Relaxed structures from a DFT study of the Si vacancy at the Frank partial of vacancy type in Si (Fd-3m)

They can include metastable forms and reference structures, such as a clean host or a free molecule. Learned potentials proposed many of the starting structures, and made any amorphous part.

The defect in the dipole's cell (Si615), relaxed in r2SCAN:
615
Lattice="21.269 -20.057 -2.2998 19.0102 20.057 1.6686 0 0 15.3992" pbc="T T T"
Si 34.024 -6.043 -0.578
Si 34.027 -3.647 -0.596
Si 29.57 -3.119 -0.597
Si 36.264 -2.791 -0.606
Si 31.842 -7.033 -0.542
Si 22.988 -13.378 -0.358
Si 23.018 -11.024 -0.366
Si 29.7 -10.574 -0.446
Si 25.246 -10.147 -0.398
Si 25.277 -7.786 -0.402
Si 20.719 -7.303 -0.366
Si 27.459 -6.762 -0.435
Si 20.708 -4.998 -0.368
Si 27.482 -4.377 -0.416
Si 16.322 -4.179 -0.352
Si 22.907 -4.218 -0.387
Si 18.563 -1.145 -0.4
Si 18.427 -17.279 -0.323
Si 20.702 -16.523 -0.337
Si 20.732 -14.172 -0.334
Si 16.165 -13.331 -0.289
Si 16.182 -10.969 -0.287
Si 18.464 -10.347 -0.327
Si 18.48 -8.029 -0.339
Si 13.998 -6.891 -0.291
Si 14.016 -4.554 -0.333
Si 22.733 -1.942 -0.313
Si 24.844 -1.117 -0.34
Si 11.736 -9.738 -0.183
Si 11.71 -7.345 -0.156
Si 7.35 -6.058 -0.074
Si 24.74 1.132 -0.1
Si 7.385 -3.637 -0.036
Si 9.654 -2.885 -0.043
Si 0.561 0.392 0.03
Si 2.811 -0.38 0.05
Si 7.308 0.446 0.133
Si 9.545 -0.342 0.245
Si 27.004 1.4 0.165
Si 32.889 -0.428 1.244
Si 30.633 0.37 1.152
Si 32.885 -2.864 1.329
Si 13.173 -1.364 1.275
Si 39.692 -0.382 1.316
Si 37.441 0.393 1.298
Si 30.698 -6.289 1.385
Si 30.694 -3.852 1.351
Si 15.451 -1.139 1.426
Si 30.581 2.888 1.406
Si 32.856 3.645 1.393
Si 32.898 6.06 1.426
Si 26.361 -13.244 1.538
Si 26.386 -10.865 1.523
Si 28.562 -9.853 1.486
Si 28.593 -7.458 1.48
Si 24.108 -7.129 1.528
Si 24.103 -4.803 1.528
Si 26.268 -3.827 1.533
Si 19.54 -1.955 1.533
Si 15.454 1.126 1.529
Si 28.516 7.307 1.512
Si 28.499 9.706 1.536
Si 21.854 -17.287 1.585
Si 24.112 -16.485 1.574
Si 17.306 -14.126 1.626
Si 24.133 -14.12 1.564
Si 19.584 -13.422 1.596
Si 19.612 -11.082 1.593
Si 21.865 -10.309 1.564
Si 15.08 -10.117 1.645
Si 21.884 -7.976 1.556
Si 15.081 -7.77 1.628
Si 17.371 -7.26 1.589
Si 17.39 -4.964 1.574
Si 19.605 -4.25 1.56
Si 12.957 -3.653 1.593
Si 26.023 -1.53 1.609
Si 21.663 -1.18 1.584
Si 21.686 1.113 1.644
Si 17.57 1.941 1.616
Si 26.22 6.873 1.643
Si 24.073 10.975 1.633
Si 24.086 13.337 1.637
Si 12.804 -10.679 1.724
Si 17.364 4.218 1.685
Si 12.772 4.426 1.741
Si 26.207 4.535 1.705
Si 19.567 4.985 1.685
Si 19.55 7.293 1.688
Si 14.988 7.805 1.719
Si 21.792 8.007 1.678
Si 15.015 10.166 1.721
Si 21.799 10.332 1.665
Si 17.245 11.036 1.695
Si 17.272 13.39 1.692
Si 19.529 14.178 1.674
Si 19.555 16.531 1.68
Si 21.828 17.291 1.67
Si 8.405 -7.004 1.834
Si 10.649 -6.373 1.794
Si 10.654 -3.951 1.839
Si 23.977 3.873 1.794
Si 12.794 6.805 1.756
Si 10.553 10.616 1.775
Si 3.969 -3.553 1.92
Si 6.24 -2.802 1.906
Si 3.988 2.805 1.949
Si 10.686 3.158 1.934
Si 6.224 3.67 1.938
Si 6.232 6.067 1.91
Si 8.409 7.074 1.878
Si 6.191 -0.386 2.033
Si 3.952 0.41 1.986
Si 23.907 1.498 1.997
Si 10.564 0.689 2.227
Si 27.428 0.252 2.266
Si 29.552 -0.566 3.057
Si 12.608 -0.109 3.142
Si 36.268 -2.79 3.241
Si 36.297 -0.395 3.208
Si 34.056 0.403 3.166
Si 31.844 -7.034 3.301
Si 34.026 -6.042 3.271
Si 34.03 -3.647 3.252
Si 29.527 -3.072 3.26
Si 24.746 -0.599 3.314
Si 34.013 2.817 3.295
Si 36.286 3.566 3.277
Si 29.7 -10.574 3.403
Si 25.274 -7.781 3.448
Si 27.453 -6.753 3.413
Si 27.466 -4.367 3.433
Si 16.446 -1.9 3.373
Si 14.237 1.586 3.445
Si 29.536 3.878 3.385
Si 29.568 6.326 3.412
Si 31.82 6.978 3.366
Si 18.429 -17.278 3.525
Si 20.703 -16.522 3.512
Si 20.732 -14.171 3.515
Si 22.988 -13.377 3.491
Si 23.018 -11.023 3.483
Si 18.477 -10.326 3.522
Si 25.245 -10.143 3.452
Si 18.5 -8.003 3.509
Si 20.742 -7.257 3.483
Si 20.749 -4.938 3.478
Si 14.028 -4.545 3.52
Si 16.334 -4.169 3.501
Si 22.955 -4.126 3.451
Si 22.795 -1.825 3.488
Si 18.589 -1.14 3.466
Si 18.6 1.157 3.544
Si 27.437 10.661 3.475
Si 16.174 -13.319 3.558
Si 16.192 -10.955 3.562
Si 14.01 -6.88 3.559
Si 20.763 1.907 3.595
Si 13.975 3.869 3.64
Si 20.673 4.212 3.601
Si 16.166 4.814 3.618
Si 22.904 4.889 3.61
Si 16.157 7.142 3.635
Si 22.899 7.202 3.586
Si 25.169 7.771 3.572
Si 18.385 7.984 3.613
Si 25.163 10.113 3.55
Si 18.399 10.318 3.614
Si 20.655 11.082 3.592
Si 13.897 13.266 3.643
Si 20.677 13.425 3.593
Si 16.127 14.134 3.62
Si 22.952 14.139 3.57
Si 16.145 16.498 3.616
Si 18.404 17.296 3.607
Si 11.755 -9.715 3.666
Si 11.722 -7.327 3.694
Si 27.205 3.643 3.652
Si 11.659 7.502 3.694
Si 11.691 9.893 3.691
Si 13.874 10.888 3.652
Si 7.351 -6.057 3.775
Si 7.385 -3.636 3.814
Si 9.655 -2.884 3.807
Si 9.55 6.338 3.802
Si 2.812 -0.381 3.901
Si 0.563 0.391 3.88
Si 7.36 2.883 3.866
Si 9.541 3.905 3.853
Si 7.308 0.445 3.984
Si 9.545 -0.342 4.094
Si 26.562 1.445 4.22
Si 30.708 0.387 4.989
Si 13.173 -1.362 5.123
Si 32.945 -0.421 5.068
Si 37.442 0.393 5.144
Si 30.7 -6.288 5.222
Si 30.697 -3.85 5.174
Si 32.89 -2.857 5.17
Si 39.692 -0.384 5.165
Si 32.872 3.654 5.238
Si 28.561 -9.851 5.332
Si 28.593 -7.454 5.32
Si 26.214 -3.702 5.309
Si 15.45 -1.139 5.275
Si 30.603 2.899 5.267
Si 32.908 6.071 5.274
Si 21.853 -17.286 5.434
Si 24.112 -16.484 5.424
Si 24.133 -14.119 5.413
Si 19.586 -13.418 5.444
Si 26.36 -13.243 5.387
Si 19.615 -11.078 5.441
Si 26.386 -10.864 5.371
Si 21.867 -10.301 5.41
Si 21.887 -7.965 5.403
Si 17.396 -7.23 5.438
Si 24.107 -7.105 5.371
Si 17.426 -4.931 5.422
Si 24.095 -4.772 5.375
Si 19.647 -4.204 5.41
Si 12.959 -3.651 5.443
Si 19.636 -1.897 5.39
Si 25.927 -1.362 5.352
Si 21.788 -1.133 5.438
Si 15.452 1.126 5.372
Si 22.047 1.154 5.401
Si 24.336 1.848 5.445
Si 17.568 1.94 5.447
Si 28.556 7.354 5.358
Si 28.521 9.741 5.382
Si 17.308 -14.123 5.474
Si 15.105 -10.089 5.496
Si 15.105 -7.743 5.478
Si 24.003 4.129 5.524
Si 17.369 4.218 5.528
Si 19.572 4.989 5.52
Si 26.268 6.954 5.507
Si 19.551 7.296 5.531
Si 21.795 8.004 5.509
Si 21.801 10.33 5.507
Si 17.247 11.036 5.543
Si 24.075 10.976 5.483
Si 24.086 13.338 5.487
Si 17.274 13.389 5.541
Si 19.531 14.178 5.522
Si 19.557 16.531 5.529
Si 21.829 17.291 5.52
Si 12.831 -10.643 5.574
Si 10.651 -6.368 5.644
Si 12.773 4.424 5.59
Si 26.265 4.641 5.569
Si 12.796 6.803 5.605
Si 14.989 7.805 5.567
Si 15.017 10.165 5.57
Si 10.553 10.615 5.622
Si 8.408 -6.999 5.685
Si 10.655 -3.948 5.69
Si 8.408 7.074 5.729
Si 3.969 -3.554 5.77
Si 6.241 -2.802 5.756
Si 3.952 0.409 5.837
Si 3.988 2.805 5.799
Si 10.687 3.156 5.785
Si 6.223 3.669 5.788
Si 6.232 6.066 5.76
Si 6.191 -0.386 5.884
Si 27.627 0.179 5.967
Si 10.564 0.688 6.077
Si 29.683 -0.647 6.834
Si 12.609 -0.108 6.989
Si 34.068 0.405 7.016
Si 31.844 -7.033 7.143
Si 34.027 -6.043 7.118
Si 34.032 -3.647 7.095
Si 29.557 -3.108 7.098
Si 36.269 -2.79 7.088
Si 36.306 -0.395 7.059
Si 34.018 2.819 7.144
Si 36.29 3.568 7.126
Si 29.701 -10.574 7.248
Si 27.439 -6.713 7.226
Si 27.439 -4.306 7.221
Si 16.468 -1.891 7.212
Si 29.617 3.977 7.228
Si 31.862 7.023 7.217
Si 22.988 -13.373 7.339
Si 23.018 -11.018 7.33
Si 25.244 -10.134 7.296
Si 25.272 -7.769 7.287
Si 20.729 -7.286 7.335
Si 20.724 -4.978 7.336
Si 16.345 -4.16 7.346
Si 22.922 -4.195 7.324
Si 18.616 -1.13 7.304
Si 18.689 1.168 7.316
Si 14.239 1.586 7.287
Si 20.88 1.921 7.319
Si 29.619 6.396 7.261
Si 27.441 10.669 7.326
Si 18.43 -17.277 7.375
Si 20.703 -16.521 7.362
Si 20.733 -14.169 7.364
Si 16.177 -13.321 7.409
Si 16.192 -10.957 7.413
Si 18.473 -10.336 7.372
Si 18.491 -8.016 7.36
Si 14.015 -6.874 7.408
Si 14.036 -4.538 7.367
Si 22.766 -1.915 7.383
Si 24.858 -1.043 7.398
Si 20.679 4.219 7.432
Si 22.894 4.916 7.442
Si 22.903 7.224 7.427
Si 25.174 7.79 7.432
Si 25.165 10.128 7.407
Si 20.657 11.081 7.437
Si 20.679 13.424 7.441
Si 22.952 14.139 7.42
Si 11.755 -9.712 7.517
Si 11.726 -7.323 7.543
Si 27.319 3.682 7.483
Si 13.978 3.87 7.488
Si 16.17 4.815 7.462
Si 16.16 7.142 7.483
Si 11.66 7.502 7.543
Si 18.388 7.985 7.459
Si 11.693 9.893 7.539
Si 18.401 10.318 7.462
Si 13.876 10.887 7.501
Si 13.899 13.265 7.491
Si 16.129 14.133 7.47
Si 16.146 16.497 7.464
Si 18.406 17.293 7.458
Si 7.352 -6.055 7.626
Si 24.853 1.22 7.619
Si 7.385 -3.635 7.665
Si 9.655 -2.883 7.657
Si 0.562 0.392 7.729
Si 7.36 2.883 7.716
Si 9.541 3.905 7.703
Si 9.551 6.338 7.651
Si 2.811 -0.382 7.75
Si 7.308 0.444 7.835
Si 9.547 -0.341 7.946
Si 27.119 1.395 7.875
Si 30.714 0.367 8.824
Si 32.95 -0.424 8.914
Si 30.71 -3.871 9.023
Si 32.896 -2.861 9.017
Si 13.183 -1.36 8.966
Si 39.693 -0.383 9.016
Si 37.446 0.394 8.996
Si 28.581 -7.436 9.145
Si 30.703 -6.299 9.069
Si 15.463 -1.138 9.115
Si 30.611 2.906 9.107
Si 32.879 3.655 9.09
Si 32.914 6.075 9.125
Si 26.359 -13.24 9.234
Si 26.384 -10.86 9.216
Si 28.556 -9.838 9.166
Si 24.112 -7.125 9.228
Si 24.111 -4.798 9.238
Si 26.291 -3.831 9.217
Si 19.61 -1.916 9.245
Si 15.492 1.128 9.187
Si 17.62 1.94 9.241
Si 28.55 7.354 9.21
Si 28.518 9.742 9.234
Si 21.851 -17.286 9.285
Si 24.111 -16.484 9.273
Si 17.309 -14.125 9.326
Si 24.132 -14.118 9.261
Si 19.586 -13.421 9.295
Si 19.614 -11.081 9.292
Si 21.867 -10.309 9.261
Si 15.1 -10.095 9.346
Si 21.887 -7.976 9.255
Si 15.098 -7.749 9.328
Si 17.388 -7.24 9.288
Si 17.411 -4.942 9.274
Si 19.628 -4.222 9.264
Si 12.961 -3.648 9.291
Si 26.072 -1.541 9.335
Si 21.752 -1.143 9.306
Si 26.262 6.91 9.349
Si 24.074 10.982 9.338
Si 24.086 13.343 9.34
Si 12.827 -10.649 9.424
Si 21.71 1.156 9.351
Si 17.372 4.213 9.371
Si 23.945 4.204 9.401
Si 12.776 4.425 9.438
Si 26.249 4.578 9.398
Si 19.572 4.986 9.361
Si 19.555 7.295 9.374
Si 14.992 7.804 9.416
Si 21.794 8.014 9.359
Si 15.019 10.164 9.42
Si 21.8 10.337 9.358
Si 17.249 11.034 9.393
Si 17.274 13.388 9.391
Si 19.534 14.17 9.376
Si 19.558 16.525 9.381
Si 21.829 17.289 9.371
Si 8.408 -6.999 9.535
Si 10.652 -6.368 9.494
Si 10.657 -3.947 9.539
Si 23.832 1.943 9.52
Si 12.798 6.804 9.454
Si 10.554 10.616 9.468
Si 3.967 -3.554 9.622
Si 6.239 -2.803 9.607
Si 3.987 2.804 9.649
Si 10.689 3.157 9.634
Si 6.223 3.67 9.637
Si 6.232 6.066 9.609
Si 8.408 7.074 9.576
Si 6.189 -0.387 9.735
Si 3.949 0.409 9.688
Si 27.68 0.134 9.83
Si 10.572 0.689 9.927
Si 29.72 -0.671 10.7
Si 12.626 -0.097 10.828
Si 34.031 -3.648 10.946
Si 36.268 -2.79 10.938
Si 36.302 -0.395 10.909
Si 34.064 0.403 10.868
Si 31.843 -7.037 10.995
Si 34.025 -6.044 10.967
Si 29.582 -3.133 10.953
Si 34.02 2.818 10.996
Si 36.29 3.567 10.977
Si 29.693 -10.561 11.092
Si 25.245 -10.149 11.15
Si 25.277 -7.789 11.145
Si 27.464 -6.775 11.102
Si 27.497 -4.4 11.115
Si 16.446 -1.902 11.065
Si 14.272 1.589 11.114
Si 29.608 3.969 11.071
Si 29.615 6.389 11.11
Si 31.858 7.018 11.066
Si 18.425 -17.279 11.228
Si 20.7 -16.524 11.214
Si 20.731 -14.173 11.215
Si 22.987 -13.38 11.19
Si 23.018 -11.027 11.182
Si 18.469 -10.342 11.223
Si 18.485 -8.024 11.211
Si 20.724 -7.297 11.185
Si 20.716 -4.991 11.186
Si 14.024 -4.547 11.218
Si 16.329 -4.171 11.197
Si 22.916 -4.211 11.17
Si 22.75 -1.933 11.235
Si 18.589 -1.137 11.159
Si 18.54 1.162 11.214
Si 27.439 10.668 11.177
Si 16.172 -13.326 11.259
Si 16.187 -10.963 11.263
Si 14.007 -6.883 11.259
Si 24.855 -1.097 11.255
Si 20.677 1.934 11.261
Si 27.306 3.676 11.328
Si 13.983 3.868 11.333
Si 20.649 4.238 11.296
Si 16.175 4.81 11.309
Si 22.861 4.966 11.325
Si 16.164 7.138 11.33
Si 22.881 7.258 11.301
Si 25.168 7.772 11.275
Si 18.392 7.98 11.308
Si 25.166 10.116 11.253
Si 18.402 10.314 11.313
Si 13.875 10.887 11.35
Si 20.661 11.064 11.301
Si 13.898 13.265 11.34
Si 20.68 13.412 11.298
Si 16.128 14.132 11.319
Si 22.951 14.138 11.273
Si 16.145 16.497 11.313
Si 18.405 17.294 11.306
Si 11.748 -9.722 11.367
Si 11.718 -7.332 11.394
Si 11.661 7.502 11.392
Si 11.692 9.894 11.387
Si 7.35 -6.06 11.477
Si 7.384 -3.638 11.514
Si 9.654 -2.885 11.507
Si 24.825 1.159 11.455
Si 9.55 6.34 11.501
Si 2.808 -0.38 11.603
Si 0.557 0.392 11.583
Si 7.36 2.884 11.565
Si 9.542 3.906 11.552
Si 7.311 0.445 11.682
Si 27.094 1.393 11.692
Si 9.549 -0.342 11.794
Si 30.717 0.366 12.68
Si 13.166 -1.356 12.815
Si 32.948 -0.426 12.771
Si 30.707 -6.305 12.927
Si 30.718 -3.878 12.887
Si 32.898 -2.863 12.872
Si 39.682 -0.383 12.87
Si 37.428 0.392 12.855
Si 32.873 3.651 12.939
Si 28.562 -9.855 13.033
Si 28.595 -7.462 13.025
Si 15.442 -1.139 12.966
Si 30.604 2.9 12.953
Si 32.908 6.069 12.975
Si 21.853 -17.286 13.134
Si 24.112 -16.484 13.124
Si 24.133 -14.12 13.113
Si 19.582 -13.426 13.145
Si 26.361 -13.244 13.086
Si 19.61 -11.086 13.142
Si 26.386 -10.866 13.071
Si 21.865 -10.315 13.111
Si 21.884 -7.984 13.105
Si 17.38 -7.249 13.138
Si 24.109 -7.133 13.077
Si 17.4 -4.951 13.123
Si 24.108 -4.808 13.084
Si 19.617 -4.233 13.111
Si 26.297 -3.857 13.064
Si 12.953 -3.649 13.139
Si 19.592 -1.928 13.092
Si 15.437 1.127 13.069
Si 17.545 1.944 13.146
Si 28.54 7.341 13.059
Si 28.511 9.73 13.084
Si 17.303 -14.129 13.177
Si 15.092 -10.104 13.196
Si 15.09 -7.759 13.178
Si 26.076 -1.57 13.173
Si 21.735 -1.16 13.155
Si 21.672 1.138 13.196
Si 17.361 4.221 13.233
Si 26.231 4.564 13.248
Si 19.561 4.996 13.229
Si 26.251 6.896 13.195
Si 19.546 7.3 13.236
Si 21.802 10.315 13.232
Si 17.248 11.031 13.243
Si 24.073 10.971 13.186
Si 24.085 13.335 13.188
Si 17.272 13.386 13.242
Si 19.53 14.174 13.223
Si 19.554 16.529 13.229
Si 21.827 17.291 13.221
Si 12.818 -10.661 13.274
Si 10.646 -6.378 13.344
Si 23.798 1.916 13.341
Si 23.928 4.18 13.255
Si 12.778 4.42 13.286
Si 12.798 6.801 13.303
Si 14.993 7.8 13.265
Si 21.796 7.984 13.258
Si 15.017 10.162 13.269
Si 10.553 10.615 13.318
Si 8.402 -7.011 13.386
Si 10.651 -3.954 13.389
Si 8.405 7.083 13.422
Si 3.969 -3.553 13.47
Si 6.24 -2.802 13.456
Si 3.953 0.411 13.536
Si 3.988 2.807 13.498
Si 10.689 3.156 13.483
Si 6.223 3.672 13.486
Si 6.231 6.07 13.457
Si 6.192 -0.385 13.582
Si 27.637 0.143 13.693
Si 10.566 0.688 13.777
Si 29.687 -0.655 14.544
Si 12.609 -0.111 14.692
Si 34.031 0.398 14.74
Si 36.281 -0.396 14.773
Si 36.281 3.563 14.829
Si 16.425 -1.909 14.911
Si 34.006 2.814 14.851
Si 29.59 3.951 14.919
Si 31.846 7.006 14.917
Si 14.237 1.586 14.997
Si 29.601 6.371 14.959
Si 27.431 10.652 15.029
Si 18.543 1.152 15.079
Si 20.684 1.924 15.119
Si 25.158 7.755 15.123
Si 25.156 10.102 15.102
Si 20.654 11.083 15.147
Si 20.677 13.425 15.145
Si 22.951 14.138 15.12
Si 27.286 3.667 15.18
Si 13.974 3.869 15.191
Si 20.653 4.223 15.151
Si 16.166 4.813 15.169
Si 16.157 7.141 15.186
Si 22.898 7.152 15.189
Si 11.66 7.502 15.241
Si 18.386 7.983 15.167
Si 11.689 9.895 15.239
Si 18.399 10.316 15.167
Si 13.873 10.887 15.2
Si 13.894 13.265 15.191
Si 16.125 14.133 15.169
Si 16.141 16.498 15.165
Si 18.402 17.294 15.157
Si 22.901 4.821 15.256
Si 9.548 6.344 15.347
Si 7.36 2.885 15.414
Si 9.541 3.908 15.4
